Computed values

Crystal  Symmetry  System  Theory  Calculated bandgap energy [eV]
triclinic InSe3  P1  two-dimensional (2D) nanosheet, 2 layers  mTASK  1.77
cubic RuCoGaGe  F-43m  (110) slab, 6.2 Å film  HSEsol  0.00
trigonal LiYCu2P2  P-3m1  -  HSE  0.00
HfTi2SiC4  P3m1  (11-20) surface, 6.7 Å film  HSE  1.54
CuAl2-type CuIn2  I4/mcm  -  HSE  0.00
NbRu3Ge2  P4/mmm  (110) surface, 10.6 Å film  r2SCAN+D3(BJ)+SOC  0.00
orthorhombic ScInN2  Pmc21  -  LAK  2.43
SrMgAg2In2  P-3m1  -  HSE  0.00
tetragonal Zr2HfSiO8  I-4  -  DD-RSH-CAM  7.00
hexagonal Sc3PdPt2Sn3  P-62m  -  WC  0.00
monoclinic W4S6TeSe  Pm  -  HSE06+D3(BJ)  1.10
hexagonal LiSrP  P63/mmc  (11-20) slab, 6.5 Å film  GW (G0W0 from r2SCAN)  1.77
monoclinic In2S5  C2/m  -  r2SCAN0  2.76
tetragonal Hf3Au5  P4/mmm  -  HSE  0.00
tetragonal HfZr2TiN4  P4mm  (110) slab, 9.0 Å film  HSE  0.00
orthorhombic K4Na2PBi  Amm2  -  HSE  0.49
Sc2N  -  (001)-oriented slab, about 7 Å thick  r²SCAN  0.00
MnFe2ZnN  P4/mmm  -  HSEsol  0.00
monoclinic AgCuCdGeSe4  C2  -  sX-LDA  0.76
Zr6AlCrO2  Amm2  -  HSE  0.00
Sc3SiSe  -  (100) film, about 15 Å thick (on the ordered crystal's own axes)  HSE  0.00
SrMg5In2  Immm  -  HSE  0.00
hexagonal Pd2AsTe  P-6m2  (11-20) slab, 9.9 Å film  optB86b-vdW  0.00
tetragonal Nb8Ni  I4/mmm  (100) slab, 14.3 Å film  HSE  0.00